First-principles data

With r2SCAN, we obtain for C5 Si4 Ti1 (R3m) a volumetric mass density of 3.365 g/cm3, a mean nearest-neighbour (NN) spacing of 1.900 Å, a unit-cell edge length a of 3.118 Å, a cell length c of 38.73 Å and an average of the 4 shortest interatomic distances from the Ti site of 2.003 Å.